SiO$_2$/4H-SiC (polar faces), Si atom (bonded to 1 H at 1.46 Å, 2 O at 1.63 to 1.67 Å and 1 C at 1.91 Å; bonded to the added H; 1.2 Å into the amorphous SiO2 from the interface at the C face (000-1) of 4H-SiC) at interstitial H (charge -1; 1.7 Å into the amorphous SiO2 from the interface at the C face (000-1) of 4H-SiC) in a stack by r2SCAN ΔSCF on HSE06 geometries (remark: atoms' shifts narrowly missed their lab check; one small model of the interface; atoms move off their sites; the frozen core made Si's shifts 12% too large in test molecules) → core-level Si 2p binding-energy shift (relative to the same atom without the defect) -1.53 eV